DFT results

Task: estimate the PET-OMat-S+D3(BJ) (machine-learned potential) result for a 2D slab of STeW (#186) (1 layer thick).
Answer: cleavage energy 0.62 J/m²

Q: What does PBE+D3(BJ) give for a sheet of LiOH (P4/nmm) (4 layers)?
A: The cleavage energy is 0.47 J/m².

Task: estimate the vdW-DF-C09 result for a 2D slab of SeTeZr (#156) (thickness of 3 layers).
Answer: cleavage energy 0.45 J/m²

Q: What does DFT (LDA) give for a 2D slab of Se4SnTi (#10) (thickness of 2 layers)?
A: The cleavage energy is 0.27 J/m².

Q: What does r2SCAN+D3(BJ) give for a 2D slab of molybdenum(IV) selenide (#11) (thickness of 2 layers)?
A: The cleavage energy is 0.43 J/m².

Task: estimate the PBE+D3(BJ) result for a 2D slab of tungsten disulphide (#194) (thickness of 4 layers).
Answer: cleavage energy 0.59 J/m²

Task: estimate the PBEsol+D3(BJ) result for a 2D slab of Ga2SeTe (#156) (1 layer thick).
Answer: cleavage energy 0.50 J/m²

Q: What does r2SCAN+D3(BJ) give for a 2D slab of Ga3InSe4 (#11) (thickness of 3 layers)?
A: The cleavage energy is 0.27 J/m².

Task: estimate the PBE+D3(BJ) result for a 2D slab of platinum(IV) sulfide (#164) (1 layer thick).
Answer: cleavage energy 0.57 J/m²

Task: estimate the rev-vdW-DF2 result for a sheet of rhombohedral GeSe (R3m) (2 layers).
Answer: cleavage energy 0.72 J/m²

Task: estimate the r2SCAN+D3(BJ) result for a 2D slab of PbFCl-type calcium hydride bromide (thickness of 3 layers).
Answer: cleavage energy 0.30 J/m²

Task: estimate the MACE-MPA-0+D3(BJ) (machine-learned potential) result for a sheet of SiS2 (P21/c) (1 layer).
Answer: cleavage energy 0.23 J/m²

Task: estimate the rev-vdW-DF2 result for a 2D slab of BrGePPb (#31) (1 layer thick).
Answer: cleavage energy 0.33 J/m²

Q: What does PBE+D3(BJ) give for a 2D slab of Mo2Te8TiV (#6) (thickness of 2 layers)?
A: The cleavage energy is 0.75 J/m².

Q: What does PET-MAD-S 1.6+D3(BJ) (machine-learned potential) give for a 2D slab of SSb2Te2 (#160) (thickness of 3 layers)?
A: The cleavage energy is 0.42 J/m².

Q: What does r2SCAN+rVV10 give for a 2D slab of GST-124 (#160) (thickness of 2 layers)?
A: The cleavage energy is 0.35 J/m².

Task: estimate the PBE+D3(BJ) result for a 2D slab of romarchite (stannous oxide) (thickness of 3 layers).
Answer: cleavage energy 0.58 J/m²

Q: What does DFT (LDA) give for a 2D slab of graphite (carbon) (#194) (1 layer thick) (remark: doubtful: the reference from which the result counts may be unsound)?
A: The cleavage energy is 0.14 J/m².

Task: estimate the rev-vdW-DF2 result for a 2D slab of orthorhombic palladium disulfide (#61) (thickness of 3 layers).
Answer: cleavage energy 0.43 J/m²

Task: estimate the PET-MAD-S 1.6+D3(BJ) (machine-learned potential) result for a 2D slab of beta-vanadia (thickness of 2 layers).
Answer: cleavage energy 0.35 J/m²

Q: What does rev-vdW-DF2 give for a 2D slab of GeSb2Se4 (#160) (thickness of 2 layers)?
A: The cleavage energy is 0.41 J/m².

Task: estimate the rVV10 result for a 2D slab of orthorhombic antimony(III) selenide (thickness of 2 layers).
Answer: cleavage energy 0.50 J/m²

Q: What does PET-MAD-S 1.6+D3(BJ) (machine-learned potential) give for a sheet of Bi2Te2Se (R-3m) (1 layer)?
A: The cleavage energy is 0.34 J/m².

Task: estimate the DFT (LDA) result for a 2D slab of As2Sb2Se3Te3 (#8) (thickness of 2 layers).
Answer: cleavage energy 0.41 J/m²